Calculated properties

A (11-20) slab of GaInSc4N2 in P-6m2 (4.8-Å-thick slab) was studied in r2SCAN meta-GGA, where its density of states within about 0.2 eV of the Fermi energy equals 0.710 states/eV per atom.
Within GGA-PBEsol, YCs3F6 in P-1 is found to have an a of 6.765 angstrom, a b-axis lattice constant of 6.813 angstrom and a lattice constant c of 6.999 angstrom.
A neutral N vacancy defect (site 3 of 3) in Al3In2N5 in I-4m2 (supercell size: 50 atoms, reference: pure elements) was studied in GGA-PBEsol, where its defect formation enthalpy ΔH_f equals 2.92 eV.
Within GGA-PBEsol, a neutral Rh vacancy defect (site 1 of 5) in Rh12Zr3Sc in P4/mmm (simulation box of 32 atoms) is found to have a density of states within about 0.4 eV of the Fermi energy of 0.922 states/eV per atom.
Within DFT-LDA, a 2D sheet of CdI2-type silicon(IV) sulfide (layer count 1) is found to have an ionisation energy of 6.54 eV.
Al4Ru2Co4WTi in Pmm2 was studied in PBEsol+DMFT, where its theoretical band gap equals 0.00 eV.
Within HSE06 hybrid DFT, PtPdFe2Hf4Sb4 in I-4 is found to have a bulk modulus B of 153 GPa.
Within DD-RSH-CAM, a neutral Hg-on-Te antisite (site 5 of 6) in HgCd2Mg3Te6 in Cm (simulation box of 36 atoms) is found to have a theoretical max. energy gap near E_F of 1.789 eV and a theoretical electronic gap between occupied and empty levels of 1.789 eV.
Within r2SCAN meta-GGA, a (100) slab of Ag3Zr2 in P4/nmm (3.5-Å-thick slab) is found to have a density of states within about 0.2 eV of the Fermi energy of 0.866 states/eV per atom.
Within r2SCAN meta-GGA, SnAg3 in Cmcm is found to have a ρ of 9.559 g/cm3, a mean nearest-neighbour (NN) spacing of 2.840 angstrom, an a of 3.011 angstrom, a b-axis lattice constant of 11.00 angstrom, a lattice constant c of 9.276 angstrom and a mean Ag–neighbor distance (8 nearest neighbors) of 2.930 angstrom. Experimentally, SnAg3 (Cu3Ti type (oP8), Pmmn) has a density of 9.93 g/cm³.
Within PBEsol+DMFT, a neutral Al vacancy defect (next to 9 Al and 3 Cu) in Al3Cu2Co in P3m1 (simulation box of 54 atoms) is found to have a long-time d-shell moment in the paramagnet (maximum over sites) of 0.330 Bohr magnetons and a largest instantaneous d-shell magnetic moment of 1.391 Bohr magnetons.
Within HSE06 hybrid DFT, a neutral Mo vacancy defect (site 2 of 3) in CrMo3Ta2C6 in P3m1 (supercell size: 48 atoms, reference: pure elements) (remark: doubtful: it includes the strain energy of another functional's geometry) is found to have a defect formation enthalpy ΔH_f of 6.60 eV.
A Sn substitutional on Bi in BiTlLiCs in R3m (site fraction 1/8) was studied in GGA-PBEsol, where its ΔE_sub equals 0.72 eV.
Within vdW-DF-C09, a (311) slab of face-centered cubic palladium (8.2-Å-thick slab) (remark: doubtful: it includes the strain energy of another functional's geometry) is found to have a surface energy of 2.27 J m-2. In experiments on Pd (fcc, Fm-3m), the mean surface energy is 2.1 J/m².
Within r2SCAN meta-GGA, a (100) slab of AlIn4P2Sb3 in C2 (19.5-Å-thick slab) is found to have a surface energy of 0.74 J m-2.
F substituting for C (next to 6 Zr) in HfZr3Al2C2 in P3m1 (1 in 8) was studied in GGA-PBEsol, where its ΔE_sub equals -1.42 eV.
A (100) slab of NbTa2 in I4/mmm (8.2-Å-thick slab) was studied in vdW-DF-cx, where its work function Φ equals 3.24 eV.
A C substitutional on N (site 3 of 6) in Nb3TiZr2N6 in P3m1 (site fraction 1/24) was studied in HSE06 hybrid DFT (remark: doubtful: it includes the strain energy of another functional's geometry), where its ΔE_sub equals 1.56 eV.
Within r2SCAN+D4, a neutral Na interstitial in Na5H4F in R-3m (supercell size: 30 atoms, reference: pure elements) is found to have a defect formation enthalpy ΔH_f of 3.47 eV.
Within r2SCAN+rVV10, AlGa2Fe6 in C2/m (remark: doubtful: it includes the strain energy of another functional's geometry) is found to have a heat of formation of -0.13 eV/atom.
Within SOGGA11, Pt substituting for Pd (site 1 of 3) in La2Pd4Ga3Al in C222 (1 in 12) (remark: doubtful: it includes the strain energy of another functional's geometry) is found to have a ΔE_sub of -0.44 eV.
Within HSE06 hybrid DFT, a neutral As vacancy defect (next to 2 Ga and 2 In) in Ga3In2PAs4 in Cm (simulation box of 30 atoms) is found to have a theoretical max. energy gap near E_F of 0.456 eV, a theoretical electronic gap between occupied and empty levels of 0.189 eV, a M_tot per cell of 1 Bohr magnetons and a max. atomic spin moment m_s of 0.196 Bohr magnetons.
Within GGA-PBEsol, a neutral Mg vacancy defect (site 1 of 3) in Zn3CdMg3O7 in R3m (simulation box of 42 atoms) (remark: doubtful: the moment doesn't fit the electron count, so bands are partly filled on this k-mesh) is found to have a M_tot per cell of 1.75 Bohr magnetons and a max. atomic spin moment m_s of 0.385 Bohr magnetons.
Within r2SCAN meta-GGA, a F substitutional on O (next to 2 Ti and 1 W) in TiWO4 in I-4m2 (5% F doping) is found to have an a of 3.908 angstrom, a lattice constant c of 8.843 angstrom, a mean dopant–neighbour distance over the 3 closest atoms of 2.144 angstrom and a volume change per atom of 2.929 %.